With PBEsol+U+D3(BJ), we obtain for UNCl (P4/nmm) (remark: doubtful: it relaxed to a cell whose proportions differ from the given one's by over 8%) a net magnetic moment μ of 0.7 μB/atom.
Calculations on the rubidium manganese arsenide RbMnAs (P4/nmm) with PBEsol+SOC yield a net magnetic moment μ of 0.0 μB/atom.
With DFT-r2SCAN, we obtain for Mn4Se2STe (I-42m) (remark: not the ground state) a net magnetic moment μ of 2.5 μB/atom.
Calculations on Pb4MnSe2Te3 (I4mm) (+2.4% (001) biaxial strain) with WC (remark: not the ground state) yield a net magnetic moment μ of 0.5 μB/atom.
With rSCAN, we obtain for intermetallic PdNi2 (P-3m1) (+1.5% (0001) biaxial strain) (remark: doubtful: the run may have ended in a false, metastable or unconverged electronic or spin state) a net magnetic moment μ of 0.0 μB/atom.
Calculations on intermetallic NiCo6In (P4/mmm) with DFT-PBEsol yield a net magnetic moment μ of 1.2 μB/atom.
Calculations on a sheet of neptunium iodide NpI3 with DFT-r2SCAN yield a net magnetic moment μ of 1.0 μB/atom.
Calculations on VCrO2 (R-3m) with DFT-PBEsol (remark: not the ground state) yield a net magnetic moment μ of 0.7 μB/atom.
With WC, we obtain for the manganese germanide Mn2Ge (P6_3/mmc) (+2.25% (0001) biaxial strain) a net magnetic moment μ of 1.4 μB/atom.
Calculations on intermetallic Ce2PdIn8 (P4/mmm) with DFT-r2SCAN yield a net magnetic moment μ of 0.2 μB/atom.
With DFT-HSE06, we obtain for the rubidium osmium oxide Rb4OsO4 (C2/m) a net magnetic moment μ of 0.2 μB/atom.
With r2SCAN+rVV10, we obtain for CoAu5 (P4/mmm) (+1.5% biaxial strain in the (001) plane) (remark: doubtful: the run may have ended in a false, metastable or unconverged electronic or spin state) a net magnetic moment μ of 0.3 μB/atom.